First-principles data

According to DFT-PBEsol, a (100) slab of MgNiP (No. 129) (5.6 Å film) has a surface energy γ of 1.25 J m-2.
According to hybrid DFT (HSE06), O8P2W (No. 164) (remark: doubtful: it includes the strain energy of another functional's geometry) has a formation enthalpy of -2.13 eV atom⁻¹.
According to DFT-PBEsol, a (110) slab of SnVW (No. 139) (6.7 Å film) has a surface energy γ of 2.02 J m-2.
According to DFT-PBEsol, neutral V_Fe (site 2 of 2) in Fe2Rb4S5 (No. 2) (44-atom cell, from the pure elements) (remark: not the ground state) has an E_f of 1.78 eV.